First-principles data

Within r2SCAN, the (101) KAuSn surface (Pnma, orthorhombic) is found to have a surface energy σ of 0.24 J/m^2. Within r2SCAN+rVV10, the (110) Si2TeS surface (Pm, monoclinic) is found to have a surface energy σ of 0.18 J/m^2. the (100) Cd3Ga2Ge3O12 garnet surface was studied in r2SCAN (remark: may be polar), where its surface energy σ equals 1.43 J/m^2. the (310) Th3P4-type hafnium(IV) nitride surface was studied in r2SCAN, where its surface energy σ equals 2.29 J/m^2. the (010) ScInS3 surface (Cmc21, orthorhombic) was studied in r2SCAN, where its surface energy σ equals 0.04 J/m^2. Within r2SCAN, the (010) surface of Sc7Ir2Te2 (Imm2) is found to have a surface energy σ of 0.79 J/m^2. The (100) surface of ScHfRh2 (I4/mmm) was studied in r2SCAN, where its surface energy σ equals 1.61 J/m^2. Within r2SCAN, the (111) CaAg10Al2 surface (Fmmm, orthorhombic) is found to have a surface energy σ of 0.94 J/m^2. Within r2SCAN, the (201) Ag2CdSiSe2S2 surface (C2, monoclinic) is found to have a surface energy σ of 0.39 J/m^2. the (010) CrB-type YGe surface was studied in r2SCAN, where its surface energy σ equals 1.02 J/m^2. Within r2SCAN, the (104) Sc5Ag3 surface (P4/mmm, tetragonal) is found to have a surface energy σ of 1.19 J/m^2. the (131) Pr3SnTe2 surface (C2/c, monoclinic) was studied in r2SCAN+rVV10, where its surface energy σ equals 0.66 J/m^2. the (110) Hg3ZnTe4 surface (I-42m, tetragonal) was studied in r2SCAN+rVV10, where its surface energy σ equals 0.30 J/m^2. Within r2SCAN+rVV10, the (312) CaIn surface (I4/mmm, tetragonal) is found to have a surface energy σ of 0.88 J/m^2. the (102) MgHg2ZnSe4 surface (I-4, tetragonal) was studied in r2SCAN+rVV10, where its surface energy σ equals 0.44 J/m^2. the (100) Ba3ThSe7 surface (Imm2, orthorhombic) was studied in r2SCAN+rVV10, where its surface energy σ equals 0.50 J/m^2. Within r2SCAN, the (110) defect pyrochlore CsW2O6 surface is found to have a surface energy σ of 0.69 J/m^2. Within r2SCAN+rVV10, the (110) surface of B2 ScAl (Pm-3m) is found to have a surface energy σ of 1.48 J/m^2. the (211) V6AlGe surface (Pm-3, cubic) was studied in r2SCAN, where its surface energy σ equals 2.23 J/m^2. the (011) Ti3PbN surface (Cmcm, orthorhombic) was studied in r2SCAN, where its surface energy σ equals 1.58 J/m^2. Within r2SCAN, the (11-21) Zn4InGaO7 surface (P63/mmc, hexagonal) is found to have a surface energy σ of 1.27 J/m^2. the (01-12) HoBiO3 surface (R3c, rhombohedral) was studied in r2SCAN, where its surface energy σ equals 0.78 J/m^2. Within r2SCAN, the (110) Rh3CuAl2 surface (P4/mmm, tetragonal) is found to have a surface energy σ of 2.16 J/m^2. the (001) Dy4Ni3Ir surface (Pmm2, orthorhombic) (treated as non-magnetic) was studied in r2SCAN, where its surface energy σ equals 0.97 J/m^2.